{"formula": "AgLiTe3U", "sg": "#63", "xc": "r²SCAN+rVV10", "average electron effective mass [mₑ]": 2.20}
{"formula": "HgLiO5Pu", "sg": "#15", "xc": "r2SCAN", "average electron effective mass [mₑ]": 4.30}
{"formula": "Cl9Cs3MgMn2", "sg": "#160", "xc": "r²SCAN+U+rVV10", "average electron effective mass [mₑ]": 16.00}
{"formula": "BaS4SrV", "sg": "#11", "xc": "r²SCAN+rVV10", "average electron effective mass [mₑ]": 2.90}
{"formula": "BCdF5", "sg": "#15", "xc": "r2SCAN", "average electron effective mass [mₑ]": 0.68}
{"formula": "BC4KO8", "sg": "#63", "xc": "r2SCAN", "average electron effective mass [mₑ]": 11.00}
{"formula": "C14H10Li2O6", "sg": "#14", "xc": "r²SCAN+rVV10", "average electron effective mass [mₑ]": 2.90}
{"formula": "C14H16B2FeO4", "sg": "#12", "xc": "r²SCAN+rVV10", "average electron effective mass [mₑ]": 3.40}